crystal & space group & system & theory & remark & local magnetic moment of the Co defect atom along the cell's [μB] \\
\hline
W (wolfram) & Im$\bar{3}$m, No. 229 & substitutional Co impurity & RPBE & - & 1.61 \\
Ni2Al3 & P-3m1 & interstitial Co & RPBE & it's magnetic in only some functionals & 0.00 \\
Nb (niobium metal) & Im$\bar{3}$m, No. 229 & substitutional Co impurity & RPBE & it's magnetic in only some functionals & 0.00 \\
Cu-Al compound CuAl & C2/m, No. 12 & Co substituting for Al, the 2d Al site, cell with β = 125° & DFT-PBEsol & it's magnetic in only some functionals & 0.00 \\